Simulation summary

harmonic transition-state theory on rev-vdW-DF2 predicts that the reaction HCOOH* → COOH* + H* on Ir(111) precovered with 1.9 acac per nm² (1.61 nm² cell, acac: acetylacetonate) (remark: this method missed its lab check on clean surfaces' barriers; any barrier to entering the layer is left out) has a log₁₀ of the reaction probability per gas-surface collision at 300 °C, without blocking by the layer of -2.4.
rev-vdW-DF2 gives AlH(CH3) adsorbed on Al/Co-terminated CoAl(110) precovered with 6.6 Cl per nm² (0.91 nm² cell) (remark: a bond is so stretched that an adsorbate may be little more than its pieces; an adsorbed state may be short-lived) a nearest-neighbour Al_ads–Co_surf distance of 2.43 Å, a shortest adsorbate-surface Al-Al bond length of 2.97 Å, a nearest-neighbour H_ads–Co_surf distance of 1.53 Å, an intra-adsorbate Al–C bond length of 1.96 Å and an intra-adsorbate C–H bond length of 1.10 Å.
HSE06 on r2SCAN geometries gives a Ga atom (bonded to 4 O at 1.81 to 1.96 Å) in amorphous gallium zinc oxide with an atomic Ga:Zn ratio of 5:1 (sample 5, generated by quenching, no defect introduced) (remark: such values missed their lab check; a learned potential made the glass) a gallium-71 quadrupolar coupling C_Q of -19.8 MHz.
r2SCAN on HSE06 geometries predicts that Ag_{Ga} in beta-Ga₂O₃ (C2/m) (charge -1, spin 1/2, on the Ga site with 6 O at a mean 2.00 Å, about C1 symmetry, nucleus: Ag with 6 O at 2.08 to 2.41 Å, part of the defect and with the most spin) (remark: transition-metal guests' couplings missed their lab check; the orbital term is left out, and may be large) has a ¹⁰⁷Ag isotropic hyperfine parameter A_iso of 101 MHz and a silver-107 anisotropic hyperfine interaction parameter b (with A∥ = a + 2b) of 32.5 MHz.
r²SCAN gives Snᵢ migration in TiTaN₂ (titanium tantalum nitride) (I4₁/amd) (atomically ordered alloy) a tin Bader net charge in the minimum-energy state of -0.78 e, a magnetic moment of the tin atom in the minimum-energy configuration of 0 μ_B, a ground-state relaxation volume of 33.5 Å3, a shortest Sn-Ti distance in the lowest-energy state of 2.43 Å, a shortest Sn-Ta distance in the lowest-energy state of 2.52 Å and a shortest Sn-N distance in the lowest-energy state of 2.57 Å.
r2SCAN+rVV10 on r2SCAN geometries predicts that an extra Sb atom in amorphous sp²-bonded BN (charge 0, mean over cells' lowest sites) (remark: not checked against measurements; the glass is a bond-switching model; the guest binds to a flaw of the glass in some cells; the glass settled further in some cells) has an E_sol (ref. bulk Sb) of 0.86 eV and a solution energy (atomic Sb reference) of -1.93 eV.
r²SCAN predicts that a Ga atom (bonded to 5 O; 3.82 Å from the defect) at an O vacancy holding one H (charge -1; as H on metal; the missing O was bonded to 1 In and 2 Ga; nearest metals Ga at 1.6 Å, Ga at 1.6 Å, In at 2.3 Å, In at 3.4 Å and Ga at 3.6 Å) in amorphous In-Ga oxide (In:Ga = 1:1) (remark: not checked against measurements; a learned potential made the glass; metals trap two of the electrons, and in HSE06 such forms are almost never as stable as charge +1; without the cell's charged background, about 0.2 eV higher per unit of positive charge; with the core hole its sign may differ) has an initial-state Ga 1s binding energy relative to the average for gallium in the defect-free film of -0.27 eV and a Ga 1s binding energy shift without final-state effects, relative to the same atom in the absence of the defect of -0.08 eV.
r2SCAN+rVV10 gives a ferroelectric Pca2_1 ZrO₂(001) film sandwiched between Zr-terminated ZrB₂(0001) electrodes under short-circuit conditions (8 cation planes thick, AlB2-type ZrB2 strained to fit the film, abrupt single-domain model, polarization counted from cubic fluorite, at the interface that the polarization points away from) (remark: not checked against measurements; the film became distorted at an interface) a distance along the interface normal from the film's last cations to the 1st electrode layer of 2.98 Å, a Δz_buckling (first electrode layer) of 0.14 Å, an area-normalized Bader charge of the adjacent half-electrode of 5.92 e/nm², a mean Bader charge on the outermost oxygen atoms of the film of -1.41 e and a furthest extent of the film's oxygen beyond its last cation layer towards the electrode of 1.66 Å.
r2SCAN ΔSCF on r2SCAN+rVV10 geometries predicts that an O atom (in C5MoO5; bonded to C, and to Si of the surface; O-C 1.27 Å, O-surface Si 1.84 Å) of reacted Mo(CO)6 (split into C5MoO5 (on N and Si) and CO (on N and Si)) on bare β-Si3N4(0001) (coverage 0.67 per nm²) (remark: its lab check passed, but had no case like this; the surface is metastable, as it has a lower form; other products may be lower) has an O 1s binding energy (referenced to the vacuum level of the adsorbate-free surface, calibrated to one measured line) of 538.34 eV.
r2SCAN + T-matrix and Boltzmann transport predicts that Ru_{Al} in wurtzite AlN (1 × 10^20 defects per cm^3, each with charge -2 and 3 unpaired electrons, no phonon scattering by free carriers) (remark: this method missed its lab check on dopants that give free carriers; the defect's scattering is probably a little low; leaves out scattering by the defect's spin or reorientation) has an avg. phonon-defect scattering rate (ΔIFC only, f = 2 THz) of 0.78 ns⁻¹, an avg. phonon-defect scattering rate (ΔIFC only, f = 3 THz) of 4.9 ns⁻¹, an avg. phonon-defect scattering rate (ΔIFC only, f = 4 THz) of 47 ns⁻¹, an avg. phonon-defect scattering rate (ΔIFC only, f = 6 THz) of 140 ns⁻¹, an avg. phonon-defect scattering rate (ΔIFC only, f = 8 THz) of 150 ns⁻¹ and an avg. phonon-defect scattering rate (ΔIFC only, f = 12 THz) of 160 ns⁻¹.
HSE predicts that the Ta_{Hf}–Y_{Hf} center in polar orthorhombic HfO₂ (Pca2₁) (charge +1, spin 1/2, about C1 symmetry, nucleus: Y with 8 O at 2.18 to 3.04 Å, part of the defect, 2.37 Å from the atom with the most spin) (remark: the electron may be partly the host's own) has an atomic spin population (Voronoi partitioning) of -0.002 electrons and an integrated d spin density inside the atomic PAW sphere of -0.003 electrons.
r2SCAN+rVV10//rev-vdW-DF2 predicts that the reaction Ti(CH3CH(CH3)O)2* → Ti(CH3CH(CH3)O)* + CH3CH(CH3)O* on Si/Ti-terminated Ti5Si3(0001) (remark: this method puts whole depositions too far uphill; run without spin, with rev-vdW-DF2's change with spin added; the program warned about an electronic state) has a reaction energy with each species adsorbed separately of -0.55 eV.
RPBE predicts that an isolated Bi atom adsorbed at the B-type ledge of Ru(0001) (triangular microfacet geometry) has an energy change on moving from the terrace to the foot of the step of -0.430 eV.
r2SCAN+rVV10 on rescaled rev-vdW-DF2 geometries gives outward diffusion of H on Si-terminated TiSi₂ (C49) (021) (axes a < c < b, the most weakly bound atom of an adsorbed layer of 9.8 H atoms/nm² (8 per cell), with the others left on the surface, from its most stable site 2.37 to 4.73 Å deep to that up to 2.37 Å deep) (remark: not checked against measurements; the real surface would probably be partly covered by its own adatoms; metastable, as a structure with another adatom moved lies lower; a lower minimum on the inner side makes the barrier from there higher; the saddle leads to a state with another adatom moved) an overall energy barrier without zero-point correction of 0.01 eV.
r2SCAN+rVV10 predicts that La-doped antipolar orthorhombic Pbca ZrO₂ with 6.25% La on the cation sites and 1.56% charge-compensating O vacancies on the O sites (epitaxially strained to the (001) plane of the polar phase at +1% biaxial strain, in its own lowest-energy orientation, single Zr₃₀La₂O₆₃ SQS) (remark: not checked against measurements) has a smallest pseudocubic lattice constant of 5.028 Å, an intermediate pseudocubic lattice constant of 5.137 Å and a longest pseudocubic lattice parameter of 5.353 Å.
r2SCAN+rVV10 predicts that a lone Re adatom on the H-terminated diamond(111) surface, one H per top-layer C atom (remark: the adatom is metastable, as it's lower once it enters or rearranges the surface; it has partly or wholly broken a bond of the surface) has a nearest H neighbor distance at the minimum-energy binding site of 1.65 Å, an adsorption height at the most stable site, measured from the clean surface's topmost atom of 0.97 Å, a net Bader charge at the lowest-energy adsorption site of 0.57 e and a size of the adatom's Hirshfeld spin moment at its lowest-energy binding site of 2.81 μ_B.
r2SCAN+rVV10 predicts that one H2 molecule in HfAl₂O₅ in the amorphous state (static geometry at the minimum-energy site of one simulation cell, centre 2.3 Å from the closest atom of the guest-free glass, closest contact H···O = 2.27 Å) (remark: a learned potential made the glass; for the intact gas, which may also react with the glass) has a highest harmonic eigenfrequency of the guest with the glass immobilised of 4100 1/cm, a 2nd highest guest harmonic frequency in the frozen-host approximation of 970 1/cm, a 3rd highest harmonic frequency of the guest (host atoms fixed) of 730 1/cm, a rigid-host harmonic frequency ω of guest mode 4 (in descending order of frequency) of 610 1/cm, a rigid-host harmonic frequency ω of guest mode 5 (in descending order of frequency) of 510 1/cm and a rigid-host harmonic frequency ω of guest mode 6 (in descending order of frequency) of 420 1/cm.
r²SCAN predicts that α-In₂Se₃-type AlInS₂Se monolayer, atomic planes S/Al/Se/In/S from bottom to top (reversed state with the fourfold cation uppermost, in-plane lattice held at the polar value, polar state having the fourfold cation beneath) (remark: not checked against measurements) has a VB edge position relative to E_vac on the upper side of -5.701 eV and an E_CBM − E_vac (top side) of -3.892 eV.
rev-vdW-DF2//r2SCAN+rVV10 predicts that Ge(100)-(2×1), with one H on each dimer atom, after replacing 4.7 H per nm² by F (1.28 nm² cell) (remark: r2SCAN+rVV10 missed its lab check on level shifts) has a shift of the vacuum level from the unmodified surface, relative to the potential deep in the slab of 1.72 eV.
DD-PBE0 on HSE06 geometries predicts that Rh_{Ga} in InGaZnO₄ (indium gallium zinc oxide) (P2/m) (Ga and Zn ordered in rows, charge -1, spin 1/2, about Cs symmetry, nucleus: In with 6 O at 2.15 to 2.23 Å, 3.63 Å from the atom with the most spin, mean of 2 alike) has a quadrupolar coupling constant CQ of ¹¹⁵In of 172 MHz and an atomic spin population (Voronoi partitioning) of 0.000 electrons.
r2SCAN on HSE06 geometries gives the Al_{Si}–Mg_{Si} center in 4H-SiC (P6₃mc) (4H polytype, charge 0, spin 3/2, on the hexagonal site of Si and the quasi-cubic site of Si, about Cs symmetry, nucleus: C with 3 Si at 1.86 Å and 1 Mg at 2.13 Å, 3.42 Å from the atom with the most spin, mean of 2 alike) (remark: in a test radical the isotropic part was over 25% off the all-electron value) an isotropic ¹³C hyperfine coupling constant of 19.9 MHz and a ¹³C anisotropic hyperfine parameter b (A∥ = a + 2b) of 12.6 MHz.
LAK on r2SCAN geometries predicts that InGaZnO4 (R3m) with La on 11.1% of the Zn sites (1.4×10²¹ cm⁻³) (crystal with Ga and Zn in separate layers, periodic array of neutral dopants, at the undoped r2SCAN lattice, no spin-orbit coupling) (remark: not checked against measurements) has a number of delocalised electrons contributed per dopant of 1.
r²SCAN gives an O atom (bonded to 2 In and 1 Ga; 2.75 Å from the defect) at interstitial H (charge +1; as a hydroxyl; nearest metals Zn at 2.5 Å, In at 2.7 Å, In at 2.8 Å, In at 2.8 Å and In at 3.4 Å) in amorphous 10:1:1 indium-gallium-zinc oxide (remark: not checked against measurements; a learned potential made the glass; without the cell's charged background, about 0.2 eV higher per unit of positive charge; with the core hole its sign may differ) an initial-state O 1s binding energy relative to the average for oxygen in the defect-free film of 0.06 eV and an O 1s binding energy shift without final-state effects, relative to the same atom in the absence of the defect of 0.08 eV.
LAK on r2SCAN geometries predicts that an O atom (bonded to 3 In; 2.78 Å from the defect) at an O vacancy with one H 2.0 Å away (charge -1; as H on metal; the missing O was bonded to 3 In and 1 Ga; the metals nearest to the vacant site are Ga at 1.8 Å, In at 1.8 Å, In at 2.2 Å, In at 2.4 Å and Ga at 3.8 Å) in amorphous 3:2:1 indium-gallium-zinc oxide (remark: such values missed their lab check; a learned potential made the glass; it may ionize in a larger cell; metals trap two of the electrons, and in HSE06 such forms are almost never as stable as charge +1) has a C_Q(¹⁷O) of 5.12 MHz.
HSE gives the Al_{Ga}–Li_{Ga} center in wurtzite GaN (P6₃mc) (net spin moment: 3 μB for charge +1, 2 μB for charge 0) (remark: the same atoms are lower as another defect; the spin is unsure) a mass-weighted atomic displacement between the relaxed +1 and 0 charge states of 1.76 amu^½ Å and a largest atomic displacement between the +1 and 0 charge states of 0.16 Å.
r²SCAN predicts that an O atom (bonded to 4 In at 2.14 to 2.27 Å) in amorphous indium zinc oxide with an atomic In:Zn ratio of 5:1 (sample 3, generated by quenching, no defect introduced) (remark: such values missed their lab check; a learned potential made the glass) has a C_Q(¹⁷O) of 1.71 MHz and a quadrupolar asymmetry of 0.62.
RPBE on rescaled r2SCAN geometries gives an extra O atom in amorphous Ti42Si8N50 (mean over cells, most stable site half filled in equilibrium with ideal triplet O2 gas) (remark: not checked against measurements; the glass itself settled at a site, which makes this unsure; a most stable site has a host atom moved to another place, and a lower one may have been missed; a learned potential made the glass) a log₁₀ P (gas pressure P in bar) at 25 °C of -136.7, a log₁₀ P (gas pressure P in bar) at 100 °C of -107.3 and a log₁₀ P (gas pressure P in bar) at 400 °C of -55.3.
LAK on r2SCAN geometries gives an O atom (bonded to 2 In and 2 Zn; 3.19 Å from the defect) at an O vacancy with one H 2.2 Å away (charge -1; as H on metal; the missing O was bonded to 2 In and 1 Zn; the metals nearest to the vacant site are In at 1.6 Å, In at 1.8 Å, Zn at 2.3 Å, In at 3.2 Å and In at 3.3 Å) in amorphous In-Zn oxide (In:Zn = 1:1) (remark: such values missed their lab check; a learned potential made the glass; the structure isn't a minimum in HSE06; it may ionize in a larger cell; metals trap two of the electrons, and in HSE06 such forms are almost never as stable as charge +1; the sign means little, as η is near 1) a C_Q(¹⁷O) of -1.75 MHz.
HSE gives an O vacancy near the interface of nitrided SiO2 on 4H-SiC(11-20) (5.3 Å into the amorphous SiO2 from interface 1, at a site bonded to 2 Si) (remark: one site in one model; one charge is only metastable; this method missed its lab check) a +1/0 trap level above the valence band edge of amorphous SiO₂ of 1.68 eV and an E_CBM(a-SiO₂) − ε(+1/0) of 5.79 eV.
HSE predicts that the Sb_{Sn}–Zn_{Sn} center in rutile SnO₂ (charge +1, spin 1, about C1 symmetry, nucleus: Sn with 6 O at 2.03 to 2.08 Å, 4.68 Å from the atom with the most spin) (remark: the isotropic part lacks core polarization) has a smallest-magnitude ¹¹⁹Sn A-tensor principal component of 12.3 MHz, a ¹¹⁹Sn HFC tensor principal value (second largest in magnitude) of 12.6 MHz and a principal ¹¹⁹Sn hyperfine coupling constant of largest magnitude of 13.1 MHz.
RPBE//rev-vdW-DF2 gives the SiCl₃–H bond-breaking step SiHCl₃* → SiCl₃* + H* on Ni-terminated δ-Ni₂Si(100) (b < a < c) with 5.7 Cl nm⁻² preadsorbed (supercell area of 1.05 nm²) a transition-state energy relative to the gas-phase reactant of 0.70 eV and a change in transition-state energy from the clean surface, with both energies relative to the gas of 1.26 eV.
r²SCAN predicts that vacancy-mediated rhenium diffusion in RuSi (ruthenium silicide) (Pm3̄m) (on the Ru sublattice, in a pair with one Ru vacancy) (remark: not checked against measurements; activation energies built on it missed their lab check) has an Em (3D) of 4.57 eV and a highest transition-state energy among the impurity hops, referenced to the ground-state impurity–vacancy complex of 4.57 eV.